Calculated properties

We ran HSE on a neutral Sr vacancy defect in Au2 Ca1 Sr2 [P4/mbm, tetragonal] (40-atom host supercell, chemical potentials taken from the elemental phases) (remark: doubtful: it includes the strain energy of another functional's geometry) and found that its defect formation energy is 1.7 eV. We ran r2SCAN+D3(BJ) on Sc at the Hf position in Hf1 S6 Sn1 Ti1 [R3, rhombohedral] (1 out of 4) and found that its lattice parameter along the a axis is 6.225 Å, its c-axis lattice parameter is 17.18 Å, its ⟨dNN⟩ (dopant site, 6-fold coordination) is 2.568 Å and its change in cell volume per atom is -1.584 %.